{"formula": "TlMnAlF6", "sg": "P312", "case": "Cl substituting for F, 1 in 18", "xc": "hybrid DFT (HSE06)", "substitution energy [eV]": 2.28}
{"formula": "V2Fe3Si", "sg": "P63/mmc", "case": "(10-10) slab, 8.0 Å film", "xc": "DFT (PBEsol)", "remark": "doubtful", "surface energy [J/m²]": 3.14}